Computed values

According to HSE06 hybrid DFT, BaGeS2O8 (R-3m) has a calculated E_gap of 5.22 eV.
At the DFT-LDA level, Ta4Pd3Au (Pm) (+1% biaxial strain in the (100) plane, other dimensions held) shows a D(E) averaged from about 0.2 eV below to about 0.2 eV above EF of 0.700 states/eV per atom.
According to BEEF-vdW, Co3YPu4 (I4/mcm) (remark: doubtful) has a D(E) averaged from about 0.4 eV below to about 0.4 eV above EF of 2.668 states/eV per atom, a degree of spin polarisation around EF of 77.89 % and a highest spin moment of any atom of 5.453 μ_B.
At the PET-MAD-S 1.6 (machine-learned potential) level, Na4CuBr5 (R3m) shows an E_form of -1.50 eV/atom.